DFT results

Task: estimate the r²SCAN result for the $\mathrm{B_{N}}$–$\mathrm{C_{N}}$ center in h-BN (at the measured lattice, charge +1) (remark: such values missed their lab check, which had only other elements).
Answer: initial-state B 1s binding-energy shift from the perfect crystal (one atom 0.8 Å from the defect's centre) 0.78 eV, initial-state B 1s binding-energy shift from the perfect crystal (one atom 1.3 Å from the defect's centre) 1.33 eV, initial-state B 1s binding-energy shift from the perfect crystal (one atom 1.9 Å from the defect's centre) 1.00 eV, initial-state B 1s binding-energy shift from the perfect crystal (one atom 2.0 Å from the defect's centre) 0.08 eV, initial-state B 1s binding-energy shift from the perfect crystal (one atom 2.5 Å from the defect's centre) 2.10 eV and initial-state B 1s binding-energy shift from the perfect crystal (one atom 2.6 Å from the defect's centre) 2.14 eV